Relaxed structures from a DFT study of these cases:
- a 2-atom Pt cluster on bare RuO2(110)
- a single Pt adatom on bare RuO2(110)
- a 3-atom Pt cluster on bare RuO2(110)
- a 4-atom Pt cluster on bare RuO2(110)
- a 5-atom Pt cluster on bare RuO2(110)
- a 6-atom Pt cluster on bare RuO2(110)

They can include metastable forms and reference structures, such as a clean host or a free molecule. Learned potentials proposed many of the starting structures, and made any amorphous part.

A slab (O72Pt3Ru36, net moment 3.3 μB), relaxed in PBEsol with the first 36 atoms held:
111
Lattice="11.253 0 0 -4.1649 10.4539 0 0 0 27.3" pbc="T T F"
O 0 0 2
O 8.684 1.742 2
O 6.114 3.484 2
O 3.544 5.227 2
O 0.975 6.969 2
O -1.595 8.711 2
O 2.367 0.725 3.229
Ru 4.342 0.871 3.229
Ru 9.968 0.871 3.229
O 6.316 1.017 3.229
O -0.202 2.467 3.229
Ru 1.772 2.613 3.229
Ru 7.399 2.613 3.229
O 3.747 2.759 3.229
O 8.481 4.21 3.229
Ru -0.797 4.356 3.229
Ru 4.829 4.356 3.229
O 1.177 4.502 3.229
O 5.912 5.952 3.229
Ru 2.259 6.098 3.229
Ru 7.886 6.098 3.229
O -1.393 6.244 3.229
O 3.342 7.694 3.229
Ru -0.31 7.84 3.229
Ru 5.316 7.84 3.229
O 7.291 7.986 3.229
O 0.772 9.437 3.229
Ru -2.88 9.582 3.229
Ru 2.747 9.582 3.229
O 4.721 9.728 3.229
O 0 0 4.457
O 8.684 1.742 4.457
O 6.114 3.484 4.457
O 3.544 5.227 4.457
O 0.975 6.969 4.457
O -1.595 8.711 4.457
O 4.342 0.871 5.118
O 1.773 2.613 5.111
O -0.801 4.358 5.107
O 7.886 6.098 5.109
O 5.32 7.838 5.107
O 2.746 9.583 5.111
Ru 5.616 0.007 6.33
Ru 3.068 1.735 6.33
Ru 0.482 3.488 6.309
Ru -2.082 5.227 6.316
Ru 6.601 6.969 6.316
Ru 4.037 8.707 6.309
Ru 0.004 -0.001 6.4
O 1.973 0.137 6.373
O 6.711 1.605 6.374
Ru 8.68 1.743 6.4
O -0.603 1.877 6.374
O 4.147 3.343 6.373
Ru 6.114 3.484 6.391
O 8.083 3.622 6.371
O 1.577 5.092 6.374
Ru 3.546 5.224 6.4
O 5.513 5.364 6.371
O -0.994 6.831 6.371
Ru 0.973 6.972 6.4
O 2.942 7.104 6.374
O 7.689 8.573 6.371
Ru -1.595 8.711 6.391
O 0.372 8.853 6.373
O 5.122 10.318 6.374
O 1.767 2.617 7.504
O -0.804 4.36 7.543
O 7.886 6.098 7.533
O 5.323 7.836 7.543
O 2.752 9.579 7.504
O 4.342 0.871 7.599
O 8.696 1.744 8.323
O 6.116 3.488 8.308
O 3.541 5.239 8.323
O 0.977 6.957 8.323
O -1.597 8.708 8.308
O 7.075 10.452 8.323
Ru 1.763 2.62 9.355
Ru -0.82 4.371 9.419
Ru 7.886 6.098 9.389
Ru 5.339 7.825 9.419
Ru 2.756 9.577 9.355
O 2.353 0.771 9.497
O 6.33 0.971 9.497
O -0.192 2.509 9.545
O 3.698 2.755 9.496
O 1.143 4.476 9.545
O 3.376 7.72 9.545
O 0.82 9.441 9.497
O 4.71 9.687 9.545
Ru 4.341 0.871 9.588
Ru 9.969 0.871 9.601
Ru 7.372 2.609 9.597
O 8.467 4.236 9.582
Ru 4.835 4.329 9.596
O 5.941 5.949 9.582
Ru 2.26 6.098 9.601
O -1.422 6.247 9.582
Ru -0.316 7.867 9.597
O 7.305 7.96 9.582
Ru -2.852 9.587 9.596
O 8.679 1.748 10.651
O 3.551 5.225 10.651
O 0.968 6.971 10.651
O -4.16 10.448 10.651
O 5.967 3.268 10.899
O -1.448 8.929 10.898
Pt 5.042 1.901 11.934
Pt -0.52 10.292 11.935
Pt 4.329 0.882 14.035

A slab (O72Pt3Ru36, net moment 9 μB), relaxed in r2SCAN+rVV10 with the first 36 atoms held:
111
Lattice="11.253 0 0 -4.1649 10.4539 0 0 0 27.3" pbc="T T F"
O 0 0 2
O 8.684 1.742 2
O 6.114 3.484 2
O 3.544 5.227 2
O 0.975 6.969 2
O -1.595 8.711 2
O 2.367 0.725 3.229
Ru 4.342 0.871 3.229
Ru 9.968 0.871 3.229
O 6.316 1.017 3.229
O -0.202 2.467 3.229
Ru 1.772 2.613 3.229
Ru 7.399 2.613 3.229
O 3.747 2.759 3.229
O 8.481 4.21 3.229
Ru -0.797 4.356 3.229
Ru 4.829 4.356 3.229
O 1.177 4.502 3.229
O 5.912 5.952 3.229
Ru 2.259 6.098 3.229
Ru 7.886 6.098 3.229
O -1.393 6.244 3.229
O 3.342 7.694 3.229
Ru -0.31 7.84 3.229
Ru 5.316 7.84 3.229
O 7.291 7.986 3.229
O 0.772 9.437 3.229
Ru -2.88 9.582 3.229
Ru 2.747 9.582 3.229
O 4.721 9.728 3.229
O 0 0 4.457
O 8.684 1.742 4.457
O 6.114 3.484 4.457
O 3.544 5.227 4.457
O 0.975 6.969 4.457
O -1.595 8.711 4.457
O 4.346 0.871 5.106
O 1.766 2.62 5.099
O -0.803 4.361 5.102
O 7.888 6.097 5.104
O 5.325 7.832 5.096
O 2.75 9.581 5.102
Ru 3.064 1.738 6.329
Ru 0.482 3.489 6.32
Ru 9.168 5.228 6.337
Ru 6.604 6.967 6.328
Ru 4.032 8.712 6.319
Ru 1.466 10.452 6.34
Ru 0.002 0.001 6.41
O 1.976 0.147 6.377
O 6.709 1.597 6.383
Ru 8.686 1.742 6.412
O -0.592 1.889 6.37
O 4.138 3.337 6.378
Ru 6.111 3.488 6.42
O 8.088 3.631 6.386
O 1.57 5.08 6.377
Ru 3.544 5.226 6.413
O 5.517 5.376 6.372
O -1.003 6.824 6.389
Ru 0.972 6.969 6.414
O 2.948 7.113 6.375
O 7.68 8.566 6.378
Ru -1.598 8.713 6.425
O 0.378 8.858 6.383
O 5.118 10.307 6.371
O 1.766 2.612 7.545
O 2.785 9.558 7.543
O 4.317 0.879 7.585
O -0.803 4.36 7.585
O 7.883 6.098 7.585
O 5.314 7.835 7.572
O 8.73 1.759 8.334
O 6.107 3.539 8.344
O 3.552 5.235 8.343
O 0.962 6.919 8.344
O 7.083 10.453 8.34
O -1.639 8.711 8.354
O 6.345 1.016 9.285
O 0.812 9.398 9.257
Ru 1.755 2.615 9.392
Ru -0.811 4.368 9.441
Ru 7.872 6.103 9.439
Ru 5.307 7.841 9.423
Ru 4.348 0.838 9.511
Ru 2.735 9.605 9.492
O 2.356 0.763 9.576
O -0.2 2.496 9.641
Ru 7.407 2.601 9.562
O 3.696 2.74 9.552
O 1.155 4.482 9.622
Ru -0.292 7.836 9.585
Ru 9.97 0.865 9.685
O 8.474 4.226 9.657
Ru 4.79 4.354 9.654
O 5.911 5.968 9.665
Ru 2.264 6.096 9.687
O -1.419 6.247 9.661
O 3.349 7.718 9.673
O 7.268 7.973 9.654
Ru -2.905 9.618 9.659
O 4.717 9.706 9.653
O -0.001 0.027 10.812
O 8.663 1.677 10.763
O 6.024 3.362 10.846
O 3.512 5.197 10.807
O 0.995 6.958 10.767
O -1.586 8.852 10.869
Pt 5.169 1.735 11.732
Pt -0.023 9.846 11.711
Pt 2.453 10.127 11.942

A slab (O72Pt3Ru36, net moment 4.9 μB), relaxed in RPBE with the first 36 atoms held:
111
Lattice="11.253 0 0 -4.1649 10.4539 0 0 0 27.3" pbc="T T F"
O 0 0 2
O 8.684 1.742 2
O 6.114 3.484 2
O 3.544 5.227 2
O 0.975 6.969 2
O -1.595 8.711 2
O 2.367 0.725 3.229
Ru 4.342 0.871 3.229
Ru 9.968 0.871 3.229
O 6.316 1.017 3.229
O -0.202 2.467 3.229
Ru 1.772 2.613 3.229
Ru 7.399 2.613 3.229
O 3.747 2.759 3.229
O 8.481 4.21 3.229
Ru -0.797 4.356 3.229
Ru 4.829 4.356 3.229
O 1.177 4.502 3.229
O 5.912 5.952 3.229
Ru 2.259 6.098 3.229
Ru 7.886 6.098 3.229
O -1.393 6.244 3.229
O 3.342 7.694 3.229
Ru -0.31 7.84 3.229
Ru 5.316 7.84 3.229
O 7.291 7.986 3.229
O 0.772 9.437 3.229
Ru -2.88 9.582 3.229
Ru 2.747 9.582 3.229
O 4.721 9.728 3.229
O 0 0 4.457
O 8.684 1.742 4.457
O 6.114 3.484 4.457
O 3.544 5.227 4.457
O 0.975 6.969 4.457
O -1.595 8.711 4.457
O 4.352 0.874 5.147
O 1.765 2.624 5.144
O -0.799 4.363 5.147
O 7.886 6.103 5.148
O 5.32 7.843 5.151
O 2.759 9.579 5.152
O 1.972 0.146 6.426
O 6.717 1.602 6.441
Ru 3.065 1.741 6.381
O -0.597 1.881 6.445
O 4.142 3.347 6.435
Ru 0.481 3.491 6.388
O 8.088 3.63 6.434
Ru -2.083 5.232 6.397
O 5.515 5.373 6.428
O -0.998 6.832 6.442
Ru 6.6 6.972 6.394
O 2.945 7.11 6.45
O 7.685 8.573 6.438
Ru 4.032 8.715 6.408
O 0.379 8.856 6.433
Ru 1.473 10.451 6.4
Ru 0.006 -0.001 6.484
Ru 8.686 1.748 6.478
Ru 6.115 3.49 6.455
O 1.576 5.092 6.455
Ru 3.549 5.229 6.481
Ru 0.972 6.974 6.475
Ru -1.597 8.717 6.458
O 5.123 10.318 6.461
O 4.319 0.863 7.644
O 1.765 2.608 7.626
O -0.81 4.362 7.67
O 7.884 6.099 7.667
O 5.317 7.84 7.677
O 2.766 9.561 7.662
O 8.722 1.768 8.444
O 6.124 3.522 8.407
O 0.971 6.965 8.447
O -1.608 8.719 8.416
O 3.569 5.259 8.453
O -4.151 10.443 8.463
O 6.331 1.024 9.49
Ru 1.765 2.624 9.514
Ru 4.357 0.882 9.591
O 3.714 2.761 9.629
Ru -0.818 4.375 9.575
Ru 7.881 6.106 9.552
Ru 5.332 7.838 9.585
O 0.78 9.453 9.578
O 2.391 0.771 9.714
O -0.191 2.508 9.731
O 1.15 4.482 9.703
Ru 2.73 9.607 9.656
Ru 9.974 0.866 9.771
Ru 7.358 2.633 9.755
O 8.469 4.24 9.793
Ru 4.866 4.315 9.793
O 5.938 5.959 9.798
Ru 2.266 6.106 9.771
O -1.421 6.251 9.759
O 3.37 7.731 9.784
Ru -0.34 7.876 9.755
O 7.304 7.97 9.786
Ru -2.8 9.582 9.822
O 4.71 9.699 9.761
O 0.034 0.009 10.868
O 8.638 1.719 10.861
O 3.546 5.194 10.86
O 0.955 6.968 10.853
O 6.007 3.274 11.16
O -1.499 8.852 11.207
Pt 5.046 1.657 12.001
Pt 2.438 10.101 12.238
Pt -0.054 9.745 12.306

A slab (O72Pt3Ru36, net moment 10.6 μB), relaxed in r2SCAN+rVV10 with the first 36 atoms held:
111
Lattice="11.253 0 0 -4.1649 10.4539 0 0 0 27.3" pbc="T T F"
O 0 0 2
O 8.684 1.742 2
O 6.114 3.484 2
O 3.544 5.227 2
O 0.975 6.969 2
O -1.595 8.711 2
O 2.367 0.725 3.229
Ru 4.342 0.871 3.229
Ru 9.968 0.871 3.229
O 6.316 1.017 3.229
O -0.202 2.467 3.229
Ru 1.772 2.613 3.229
Ru 7.399 2.613 3.229
O 3.747 2.759 3.229
O 8.481 4.21 3.229
Ru -0.797 4.356 3.229
Ru 4.829 4.356 3.229
O 1.177 4.502 3.229
O 5.912 5.952 3.229
Ru 2.259 6.098 3.229
Ru 7.886 6.098 3.229
O -1.393 6.244 3.229
O 3.342 7.694 3.229
Ru -0.31 7.84 3.229
Ru 5.316 7.84 3.229
O 7.291 7.986 3.229
O 0.772 9.437 3.229
Ru -2.88 9.582 3.229
Ru 2.747 9.582 3.229
O 4.721 9.728 3.229
O 0 0 4.457
O 8.684 1.742 4.457
O 6.114 3.484 4.457
O 3.544 5.227 4.457
O 0.975 6.969 4.457
O -1.595 8.711 4.457
O 4.34 0.863 5.103
O 1.773 2.608 5.105
O -0.796 4.348 5.104
O 7.879 6.094 5.098
O 5.306 7.841 5.097
O 2.741 9.578 5.103
Ru 3.058 1.737 6.329
Ru 0.479 3.484 6.337
Ru -2.074 5.219 6.328
Ru 6.594 6.971 6.311
Ru 4.026 8.708 6.33
Ru 1.46 10.45 6.331
O 1.972 0.141 6.391
O 6.707 1.592 6.375
Ru 8.682 1.736 6.423
O -0.597 1.884 6.391
O 4.139 3.333 6.369
Ru 6.114 3.479 6.411
O 8.09 3.626 6.387
O 1.566 5.076 6.378
Ru 3.542 5.219 6.41
O 5.517 5.368 6.377
O -0.998 6.817 6.377
Ru 0.973 6.963 6.423
O 2.949 7.109 6.388
O 7.683 8.563 6.37
Ru -1.595 8.704 6.418
O 0.378 8.854 6.387
O 5.111 10.301 6.374
Ru 7.085 10.448 6.413
O 7.877 6.107 7.527
O 4.348 0.869 7.582
O 1.786 2.625 7.562
O -0.8 4.353 7.591
O 5.313 7.843 7.572
O 2.746 9.582 7.574
O 6.082 3.444 8.339
O 3.544 5.205 8.338
O 0.975 6.955 8.349
O -1.596 8.691 8.349
O 7.07 10.414 8.343
O 8.665 1.705 8.35
Ru 4.345 0.842 9.441
Ru 1.767 2.577 9.413
O 8.422 4.231 9.438
Ru 7.853 6.099 9.371
Ru 5.31 7.839 9.427
Ru 2.736 9.576 9.427
O -0.173 2.441 9.491
Ru -0.875 4.314 9.507
O -1.468 6.223 9.53
O 2.379 0.722 9.582
Ru 9.996 0.852 9.633
Ru 7.374 2.614 9.616
O 5.904 5.961 9.608
Ru 2.306 6.104 9.611
O 3.348 7.711 9.588
Ru -0.337 7.806 9.642
O 7.27 7.959 9.631
O 6.309 0.983 9.671
O 3.728 2.709 9.653
Ru 4.824 4.333 9.681
O 1.171 4.466 9.671
O 0.779 9.416 9.652
Ru -2.877 9.564 9.67
O 4.695 9.71 9.664
O 8.784 1.871 10.844
O 6.117 3.497 10.777
O 3.566 5.22 10.775
O -1.611 8.69 10.774
O -4.143 10.452 10.774
O 0.945 6.837 10.867
Pt 0.212 5.075 11.606
Pt 9.642 3.344 11.915
Pt -1.472 5.351 13.318

A slab (O72Pt3Ru36, net moment 4.8 μB), relaxed in RPBE with the first 36 atoms held:
111
Lattice="11.253 0 0 -4.1649 10.4539 0 0 0 27.3" pbc="T T F"
O 0 0 2
O 8.684 1.742 2
O 6.114 3.484 2
O 3.544 5.227 2
O 0.975 6.969 2
O -1.595 8.711 2
O 2.367 0.725 3.229
Ru 4.342 0.871 3.229
Ru 9.968 0.871 3.229
O 6.316 1.017 3.229
O -0.202 2.467 3.229
Ru 1.772 2.613 3.229
Ru 7.399 2.613 3.229
O 3.747 2.759 3.229
O 8.481 4.21 3.229
Ru -0.797 4.356 3.229
Ru 4.829 4.356 3.229
O 1.177 4.502 3.229
O 5.912 5.952 3.229
Ru 2.259 6.098 3.229
Ru 7.886 6.098 3.229
O -1.393 6.244 3.229
O 3.342 7.694 3.229
Ru -0.31 7.84 3.229
Ru 5.316 7.84 3.229
O 7.291 7.986 3.229
O 0.772 9.437 3.229
Ru -2.88 9.582 3.229
Ru 2.747 9.582 3.229
O 4.721 9.728 3.229
O 0 0 4.457
O 8.684 1.742 4.457
O 6.114 3.484 4.457
O 3.544 5.227 4.457
O 0.975 6.969 4.457
O -1.595 8.711 4.457
O 4.338 0.868 5.148
O 7.88 6.095 5.145
O 5.31 7.839 5.143
O 2.741 9.579 5.145
O 1.772 2.607 5.154
O -0.795 4.349 5.152
Ru 5.623 0 6.39
O 6.71 1.597 6.428
Ru 3.058 1.739 6.398
O -0.598 1.88 6.447
O 4.144 3.343 6.443
Ru 0.48 3.487 6.407
O 8.087 3.622 6.444
O 1.571 5.08 6.433
Ru -2.072 5.218 6.398
O -0.998 6.822 6.432
Ru 6.595 6.972 6.38
O 2.944 7.106 6.445
O 7.689 8.57 6.442
Ru 4.028 8.708 6.39
O 0.375 8.851 6.441
O 5.116 10.307 6.429
O 1.968 0.134 6.461
Ru 8.683 1.737 6.457
Ru 6.117 3.478 6.478
Ru 3.54 5.223 6.477
O 5.511 5.361 6.451
Ru 0.972 6.965 6.459
Ru -1.592 8.705 6.481
Ru 7.085 10.451 6.48
O 7.883 6.101 7.617
O 4.351 0.868 7.671
O 1.778 2.623 7.65
O -0.801 4.352 7.703
O 5.31 7.848 7.658
O 2.745 9.584 7.653
O 8.667 1.714 8.415
O 6.091 3.444 8.446
O 3.539 5.207 8.445
O 0.964 6.948 8.417
O 7.073 10.423 8.446
O -1.593 8.694 8.454
Ru 1.758 2.583 9.542
Ru 7.856 6.089 9.496
Ru 2.733 9.573 9.538
Ru 4.349 0.834 9.578
O 8.446 4.224 9.62
Ru 5.294 7.841 9.564
O 2.385 0.726 9.684
O -0.187 2.454 9.652
Ru -0.86 4.323 9.685
O 5.906 5.969 9.691
O -1.459 6.217 9.685
O 3.334 7.717 9.697
O 7.256 7.951 9.732
Ru 9.934 0.893 9.781
O 6.315 0.972 9.798
Ru 7.431 2.578 9.773
O 3.718 2.701 9.751
Ru 4.818 4.332 9.768
O 1.156 4.464 9.791
Ru 2.238 6.133 9.772
Ru -0.289 7.769 9.797
O 0.791 9.409 9.765
Ru -2.884 9.562 9.767
O 4.678 9.716 9.771
O 11.241 0.003 10.854
O 6.124 3.464 10.854
O 3.552 5.255 10.856
O -1.58 8.692 10.86
O 8.836 1.907 11.162
O 0.947 6.824 11.168
Pt 0.224 5.041 11.913
Pt 9.646 3.313 12.324
Pt -1.042 5.074 14.002

A slab (O72Pt4Ru36, net moment 1.7 μB), relaxed in PBEsol with the first 36 atoms held:
112
Lattice="11.253 0 0 -4.1649 10.4539 0 0 0 27.3" pbc="T T F"
O 0 0 2
O 8.684 1.742 2
O 6.114 3.484 2
O 3.544 5.227 2
O 0.975 6.969 2
O -1.595 8.711 2
O 2.367 0.725 3.229
Ru 4.342 0.871 3.229
Ru 9.968 0.871 3.229
O 6.316 1.017 3.229
O -0.202 2.467 3.229
Ru 1.772 2.613 3.229
Ru 7.399 2.613 3.229
O 3.747 2.759 3.229
O 8.481 4.21 3.229
Ru -0.797 4.356 3.229
Ru 4.829 4.356 3.229
O 1.177 4.502 3.229
O 5.912 5.952 3.229
Ru 2.259 6.098 3.229
Ru 7.886 6.098 3.229
O -1.393 6.244 3.229
O 3.342 7.694 3.229
Ru -0.31 7.84 3.229
Ru 5.316 7.84 3.229
O 7.291 7.986 3.229
O 0.772 9.437 3.229
Ru -2.88 9.582 3.229
Ru 2.747 9.582 3.229
O 4.721 9.728 3.229
O 0 0 4.457
O 8.684 1.742 4.457
O 6.114 3.484 4.457
O 3.544 5.227 4.457
O 0.975 6.969 4.457
O -1.595 8.711 4.457
O 4.343 0.876 5.112
O 1.78 2.612 5.11
O -0.78 4.355 5.105
O 7.891 6.107 5.108
O 5.318 7.853 5.112
O 2.741 9.591 5.111
Ru 5.623 0.004 6.319
Ru 3.062 1.746 6.328
Ru 0.496 3.479 6.312
Ru -2.076 5.231 6.305
Ru 6.603 6.978 6.316
Ru 4.032 8.716 6.318
Ru -0.003 0.009 6.399
O 1.968 0.145 6.372
O 6.716 1.607 6.381
Ru 8.68 1.753 6.413
O -0.604 1.887 6.375
O 4.154 3.35 6.381
Ru 6.123 3.489 6.386
O 8.088 3.63 6.355
O 1.581 5.091 6.374
Ru 3.551 5.229 6.393
O 5.519 5.37 6.362
O -0.991 6.84 6.385
Ru 0.98 6.972 6.389
O 2.951 7.106 6.36
O 7.691 8.584 6.387
Ru -1.593 8.721 6.402
O 0.376 8.853 6.364
O 5.118 10.326 6.393
O -0.794 4.345 7.513
O 7.907 6.087 7.521
O 5.291 7.84 7.529
O 2.739 9.587 7.537
O 4.336 0.872 7.551
O 1.782 2.611 7.55
O -0.005 0.062 8.33
O 6.145 3.507 8.308
O 3.543 5.239 8.318
O 1.034 7.005 8.307
O -1.539 8.77 8.333
O 8.677 1.808 8.357
O 7.319 8.027 9.279
Ru 4.355 0.888 9.418
Ru 1.792 2.63 9.421
Ru -0.746 4.371 9.373
O -1.329 6.241 9.448
Ru 7.976 6.168 9.412
Ru 5.349 7.908 9.433
Ru 2.752 9.644 9.404
O 3.753 2.744 9.545
O 1.197 4.502 9.544
O 5.946 5.988 9.452
O 4.694 9.76 9.504
O 2.379 0.757 9.622
Ru 9.949 0.893 9.624
O 6.3 1.067 9.609
O -0.155 2.494 9.62
Ru 4.825 4.319 9.565
O 8.562 4.291 9.575
Ru 2.3 6.153 9.608
Ru -0.252 7.848 9.583
O 3.39 7.784 9.605
O 0.802 9.486 9.613
Ru -2.889 9.61 9.553
Ru 7.403 2.732 9.655
O 8.675 1.795 10.672
O 3.563 5.242 10.653
O 0.996 6.962 10.71
O -1.669 8.54 10.758
O 6.896 10.191 10.85
O 6.197 3.794 10.905
Pt 6.323 5.914 11.466
Pt -2.713 7.339 11.89
Pt 6.34 8.555 11.902
Pt 6.813 6.783 13.712

A slab (O72Pt4Ru36, net moment 3.2 μB), relaxed in PBEsol with the first 36 atoms held:
112
Lattice="11.253 0 0 -4.1649 10.4539 0 0 0 27.3" pbc="T T F"
O 0 0 2
O 8.684 1.742 2
O 6.114 3.484 2
O 3.544 5.227 2
O 0.975 6.969 2
O -1.595 8.711 2
O 2.367 0.725 3.229
Ru 4.342 0.871 3.229
Ru 9.968 0.871 3.229
O 6.316 1.017 3.229
O -0.202 2.467 3.229
Ru 1.772 2.613 3.229
Ru 7.399 2.613 3.229
O 3.747 2.759 3.229
O 8.481 4.21 3.229
Ru -0.797 4.356 3.229
Ru 4.829 4.356 3.229
O 1.177 4.502 3.229
O 5.912 5.952 3.229
Ru 2.259 6.098 3.229
Ru 7.886 6.098 3.229
O -1.393 6.244 3.229
O 3.342 7.694 3.229
Ru -0.31 7.84 3.229
Ru 5.316 7.84 3.229
O 7.291 7.986 3.229
O 0.772 9.437 3.229
Ru -2.88 9.582 3.229
Ru 2.747 9.582 3.229
O 4.721 9.728 3.229
O 0 0 4.457
O 8.684 1.742 4.457
O 6.114 3.484 4.457
O 3.544 5.227 4.457
O 0.975 6.969 4.457
O -1.595 8.711 4.457
O 4.35 0.866 5.109
O 1.774 2.612 5.116
O -0.799 4.357 5.116
O 7.878 6.104 5.109
O 5.313 7.843 5.11
O 2.75 9.58 5.11
Ru 3.058 1.742 6.317
Ru 0.488 3.485 6.329
Ru -2.083 5.227 6.318
Ru 6.595 6.973 6.316
Ru 4.032 8.711 6.324
Ru 1.468 10.45 6.316
Ru 0 0 6.394
O 1.969 0.137 6.37
O 6.714 1.606 6.371
Ru 8.684 1.742 6.394
O -0.599 1.882 6.372
O 4.146 3.348 6.37
Ru 6.114 3.484 6.401
O 8.082 3.621 6.37
O 1.574 5.087 6.372
Ru 3.544 5.227 6.394
O 5.514 5.362 6.37
O -0.994 6.832 6.37
Ru 0.975 6.969 6.394
O 2.944 7.107 6.371
O 7.691 8.574 6.371
Ru -1.595 8.711 6.401
O 0.372 8.849 6.371
O 5.119 10.315 6.371
O 4.347 0.867 7.524
O 7.881 6.102 7.524
O 5.31 7.844 7.548
O 2.753 9.579 7.548
O 1.8 2.595 7.55
O -0.825 4.374 7.55
O 8.649 1.737 8.313
O 6.114 3.485 8.334
O 3.579 5.232 8.313
O 0.967 7.003 8.313
O -1.595 8.712 8.334
O 7.096 10.42 8.313
O -0.205 2.462 9.28
O 1.181 4.507 9.279
Ru 4.355 0.862 9.39
Ru 7.873 6.107 9.39
Ru 5.299 7.852 9.418
Ru 2.764 9.571 9.418
O 2.41 0.74 9.546
Ru 9.973 0.878 9.545
Ru 1.757 2.624 9.461
O 3.749 2.714 9.546
Ru -0.781 4.345 9.461
O 8.48 4.255 9.546
Ru 2.255 6.091 9.545
O -1.435 6.229 9.546
O 6.312 0.982 9.569
Ru 7.404 2.614 9.601
Ru 4.824 4.356 9.6
O 5.916 5.987 9.569
O 3.339 7.69 9.595
Ru -0.308 7.835 9.601
O 7.26 7.969 9.569
O 0.803 9.454 9.568
Ru -2.881 9.588 9.601
O 4.724 9.733 9.595
O 6.114 3.484 10.651
O -1.595 8.711 10.651
O 0.117 0.15 10.819
O 8.78 1.906 10.819
O 3.448 5.064 10.818
O 0.859 6.819 10.819
Pt 0.823 1.77 11.829
Pt -1.229 3.161 11.829
Pt 2.204 3.808 11.828
Pt 0.152 5.198 11.828

A slab (O72Pt4Ru36, net moment 4.6 μB), relaxed in PBEsol with the first 36 atoms held:
112
Lattice="11.253 0 0 -4.1649 10.4539 0 0 0 27.3" pbc="T T F"
O 0 0 2
O 8.684 1.742 2
O 6.114 3.484 2
O 3.544 5.227 2
O 0.975 6.969 2
O -1.595 8.711 2
O 2.367 0.725 3.229
Ru 4.342 0.871 3.229
Ru 9.968 0.871 3.229
O 6.316 1.017 3.229
O -0.202 2.467 3.229
Ru 1.772 2.613 3.229
Ru 7.399 2.613 3.229
O 3.747 2.759 3.229
O 8.481 4.21 3.229
Ru -0.797 4.356 3.229
Ru 4.829 4.356 3.229
O 1.177 4.502 3.229
O 5.912 5.952 3.229
Ru 2.259 6.098 3.229
Ru 7.886 6.098 3.229
O -1.393 6.244 3.229
O 3.342 7.694 3.229
Ru -0.31 7.84 3.229
Ru 5.316 7.84 3.229
O 7.291 7.986 3.229
O 0.772 9.437 3.229
Ru -2.88 9.582 3.229
Ru 2.747 9.582 3.229
O 4.721 9.728 3.229
O 0 0 4.457
O 8.684 1.742 4.457
O 6.114 3.484 4.457
O 3.544 5.227 4.457
O 0.975 6.969 4.457
O -1.595 8.711 4.457
O 4.342 0.861 5.11
O 1.776 2.6 5.107
O -0.801 4.336 5.106
O 7.876 6.093 5.111
O 5.299 7.837 5.111
O 2.741 9.576 5.112
Ru 3.061 1.734 6.315
Ru 0.484 3.478 6.306
Ru 9.171 5.221 6.312
Ru 6.594 6.967 6.314
O 7.682 8.566 6.349
Ru 4.025 8.71 6.323
Ru 1.46 10.449 6.323
O 1.965 0.131 6.385
O 6.712 1.598 6.366
Ru 8.68 1.736 6.399
O -0.604 1.871 6.385
O 4.14 3.342 6.36
Ru 6.109 3.479 6.402
O 8.079 3.618 6.385
O 1.567 5.087 6.356
Ru 3.534 5.221 6.398
O 5.506 5.358 6.391
O -1.001 6.825 6.354
Ru 0.965 6.966 6.401
O 2.935 7.1 6.391
Ru -1.602 8.703 6.389
O 0.368 8.844 6.381
O 5.117 10.31 6.365
Ru 7.085 10.444 6.401
O 4.348 0.87 7.545
O 1.781 2.614 7.521
O -0.77 4.357 7.518
O 7.878 6.11 7.53
O 5.318 7.854 7.538
O 2.739 9.584 7.551
O 8.656 1.667 8.322
O 6.049 3.433 8.326
O 3.473 5.187 8.321
O 0.947 6.934 8.325
O -1.626 8.67 8.307
O 7.064 10.392 8.333
O 8.438 4.155 9.265
Ru 4.331 0.833 9.412
Ru 1.762 2.575 9.389
Ru -0.842 4.29 9.429
Ru 7.845 5.995 9.424
Ru 5.267 7.805 9.408
Ru 2.694 9.547 9.421
O 2.381 0.717 9.514
O -0.181 2.424 9.467
O 5.863 5.95 9.46
O -1.425 6.138 9.478
O 3.316 7.689 9.524
Ru 9.959 0.828 9.595
O 6.294 0.971 9.639
Ru 7.371 2.574 9.551
O 3.72 2.702 9.598
Ru 4.784 4.342 9.589
O 1.116 4.419 9.611
Ru 2.205 6.055 9.612
Ru -0.387 7.793 9.602
O 0.728 9.416 9.578
Ru -2.863 9.569 9.604
O 4.653 9.678 9.622
O 7.237 7.931 9.653
O 0.023 0.008 10.652
O 3.523 5.236 10.683
O 0.921 6.939 10.652
O 8.836 1.933 10.803
O 6.173 3.653 10.809
O -1.709 8.595 10.923
Pt 8.291 7.176 11.604
Pt 9.477 3.576 11.762
Pt 7.298 4.836 11.927
Pt -1.883 5.629 13.183
